Simulation summary

At the HSE06+D3(BJ) level, Hf3 S2 Se1 Ta1 Te5 (space group #6) (biaxial ε∥ = -3%, (010) plane) shows a computed electronic band gap of 0.0 eV. At the DFT (PBEsol) level, Au5 Cr3 (space group #65) (biaxial ε∥ = -3%, (001) plane) (remark: not the ground state) shows a longest Cr bond length in the first coordination shell of 3.168 Å and a strain component in the direction normal to (001) of 3.671 %.